DFT results

Task: estimate the r2SCAN meta-GGA result for Y3Au4Ga7 [#12].
Answer: magnetic moment per atom 0.00 μ_B/atom

Q: What does r2SCAN+rVV10 give for LiSn4Se5 [#87]?
A: The magnetic moment per atom is 0.00 μ_B/atom.

Q: What does r2SCAN meta-GGA give for La2Ir4ZnGe3 [#115]?
A: The magnetic moment per atom is 0.00 μ_B/atom.

Task: estimate the r2SCAN meta-GGA result for delafossite AuAlO2 [#166].
Answer: magnetic moment per atom 0.00 μ_B/atom

Q: What does r2SCAN meta-GGA give for FeSi3 [#11]?
A: The magnetic moment per atom is 0.00 μ_B/atom.

Task: estimate the r2SCAN+rVV10 result for Bi4O4Se3 [Cm].
Answer: magnetic moment per atom 0.00 μ_B/atom

Experiment gives Fe3O4 (Fd-3m) a saturation moment per atom of 0.586 μB (approximate).
Task: estimate the r2SCAN+U result for h-triiron tetraoxide [#63].
Answer: magnetic moment per atom 0.00 μ_B/atom

Task: estimate the r2SCAN meta-GGA result for ruthenium tetraphosphide (RuP4) [#20].
Answer: magnetic moment per atom 0.00 μ_B/atom

Q: What does r2SCAN meta-GGA give for Cu2MgSiSe2S2 [#5]?
A: The magnetic moment per atom is 0.00 μ_B/atom.

Q: What does r2SCAN meta-GGA give for Li8TiS6 [#185]?
A: The magnetic moment per atom is 0.00 μ_B/atom.

Task: estimate the r2SCAN+U result for Dy2MnPdO6 [#14] (remark: 4f moments left out).
Answer: magnetic moment per atom 0.00 μ_B/atom

Q: What does r2SCAN meta-GGA give for Sr5Al5Sn [#187]?
A: The magnetic moment per atom is 0.00 μ_B/atom.

Task: estimate the HSE06 hybrid DFT result for ordered Cd0.2Zn0.8O [#119].
Answer: magnetic moment per atom 0.00 μ_B/atom

Q: What does r2SCAN meta-GGA give for AsTeSe2 [P1]?
A: The magnetic moment per atom is 0.00 μ_B/atom.

Task: estimate the r2SCAN meta-GGA result for Sr2Zn3Ge [#8].
Answer: magnetic moment per atom 0.00 μ_B/atom

Task: estimate the r2SCAN meta-GGA result for NaNdO2 [#141] (remark: 4f moments left out).
Answer: magnetic moment per atom 0.00 μ_B/atom